Simulation summary

[r2SCAN+U] Cu3Mn2O8 [P-1]: elastic tensor component C24 = 14.7 GPa, elastic tensor component C25 = 10.6 GPa, elastic tensor component C26 = -17.8 GPa, elastic tensor component C34 = 21.0 GPa, elastic tensor component C35 = 32.0 GPa, elastic tensor component C36 = -9.5 GPa